Simulation summary

TiBr2I (space group Cmcm) by rev-vdW-DF2 -> enthalpy of formation -1.39 eV/atom
Na3MoO3F3 (space group R3) by DFT (LDA) -> enthalpy of formation -2.67 eV/atom